r2SCAN gives La₂Pt₃Al₅ intermetallic (Ibam, no. 72) a 5d-projected local density of states at the Fermi level per eV per lanthanum atom of 0.74, a 4f-projected local density of states at the Fermi level per eV per lanthanum atom of 0.084, a 5d-projected local density of states at the Fermi level per eV per platinum atom of 0.27 and a 3p-projected local density of states at the Fermi level per eV per aluminum atom of 0.41.
r2SCAN predicts that Ti₂Ga₃Al₄ intermetallic (C2/m, no. 12) has a 3d-projected local density of states at the Fermi level per eV per titanium atom of 1.12, a 4s-projected local density of states at the Fermi level per eV per gallium atom of 0.021, a 4p-projected local density of states at the Fermi level per eV per gallium atom of 0.15 and a 3p-projected local density of states at the Fermi level per eV per aluminum atom of 0.15.